Simulation summary

LuBiO2 in R-3m, No. 166; r2SCAN; shear modulus G 46 GPa; Young's modulus 122 GPa
TiMnB3 in Cmcm, No. 63; r2SCAN; shear modulus G 231 GPa; Young's modulus 525 GPa
NiB in Cmcm, No. 63; r2SCAN; shear modulus G 121 GPa; Young's modulus 317 GPa
MgZn2Se2S in Cmc2_1, No. 36; r²SCAN+rVV10; shear modulus G 25 GPa; Young's modulus 66 GPa
CaZrTeO6 in P312, No. 149; r²SCAN+rVV10; shear modulus G 52 GPa; Young's modulus 134 GPa
Hf4CuSi4 in C2/m, No. 12; r2SCAN; shear modulus G 106 GPa; Young's modulus 260 GPa
Mo3C2 in R-3c, No. 167; PBEsol; shear modulus G 113 GPa; Young's modulus 302 GPa
Pd5InAs in P4/mmm, No. 123; r2SCAN; shear modulus G 59 GPa; Young's modulus 157 GPa
CdGaSbS in R3m, No. 160; r²SCAN+rVV10; shear modulus G 26 GPa; Young's modulus 68 GPa
CsNiAsO4 in R-3, No. 148; r²SCAN+U; shear modulus G 25 GPa; Young's modulus 64 GPa
ScZnIn in P63mc; r2SCAN; shear modulus G 56 GPa; Young's modulus 135 GPa
CeCu4Al8 in I4/mmm, No. 139; r²SCAN+rVV10; shear modulus G 72 GPa; Young's modulus 179 GPa
Na2Au3Bi5 in Cmc2_1, No. 36; r²SCAN+rVV10; shear modulus G 11 GPa; Young's modulus 30 GPa
Hg3CdSe4 in Pmn2_1, No. 31; r2SCAN; shear modulus G 14 GPa; Young's modulus 37 GPa
Ti2CuIn in I4/mmm, No. 139; r²SCAN+rVV10; shear modulus G 59 GPa; Young's modulus 152 GPa
CdAl4P4Se in Cm, No. 8; r²SCAN+rVV10; shear modulus G 41 GPa; Young's modulus 106 GPa